DFT results

hexagonal Cu3Ga in P6_3/mmc, (30-31) facet
functional: r2SCAN
work function: 4.7 eV